Computed values

[PBEsol] Mg occupying an interfacial Si site in the coincidence-matched Si-terminated CoSi2(111)/N-terminated WC-type TaN(0001) heterostructure, one impurity atom per 0.86 nm², near-coincidence match of 7:12 surface cells, in-plane rotation 10.9°, misfit accommodated by straining TaN -2.2% and -2.2% (remark: the same calculation in r2SCAN missed its lab check; an idealized interface, with no sites tried inside the TaN; a lower structure may exist; the clean interface may be only metastable; the conductor would break within itself first; the fracture surfaces are metastable): Rice-Wang change in the work of separation per solute atom (negative if embrittling) (solute on the CoSi2 fracture surface) = 0.10 eV